Computed values

At the HSE06 on r2SCAN geometries level, a Zn atom (bonded to 5 O; 3.12 Å from the defect) at an O vacancy holding two H (charge 0; as two H on metals; the missing O was bonded to 1 Ga and 3 Zn; nearest metals Zn at 2.0 Å, Ga at 2.2 Å, Zn at 2.3 Å, Zn at 2.3 Å and Ga at 3.3 Å) in amorphous Ga-Zn oxide (Ga:Zn = 1:2) (remark: such values missed their lab check; a learned potential made the glass) shows a ⁶⁷Zn quadrupolar coupling constant C_Q of 12.0 MHz.
According to r2SCAN, a Zn atom (neighbours O at 1.90, 1.96, 1.96 and 2.01 Å; nearest metal Zn at 2.59 Å; 3.76 Å from the defect) at an O vacancy (charge +2; the missing O was bonded to 1 Ga and 2 Zn; nearest metals Ga at 2.4 Å, Zn at 2.7 Å, Zn at 2.7 Å, Zn at 2.7 Å and Zn at 2.8 Å) in amorphous Ga-Zn oxide (Ga:Zn = 1:5) (remark: such values missed their lab check; a learned potential made the glass; the sign means little, as η is near 1) has a ⁶⁷Zn quadrupolar coupling constant C_Q of -17.0 MHz and an electric field gradient asymmetry parameter of 0.88.
At the r2SCAN level, a Zn atom (neighbours O at 1.87, 1.92, 2.11 and 2.17 Å; nearest metal Zn at 3.07 Å; 2.75 Å from the defect) at interstitial H (charge +1; as a hydroxyl; nearest metals Zn at 2.3 Å, Zn at 2.4 Å, Zn at 2.8 Å, Zn at 2.8 Å and Zn at 2.8 Å) in amorphous indium-zinc oxide (1:5 In:Zn) (remark: such values missed their lab check; a learned potential made the glass; the sign means little, as η is near 1) shows a ⁶⁷Zn quadrupolar coupling constant C_Q of -40.6 MHz and an electric field gradient asymmetry parameter of 0.93.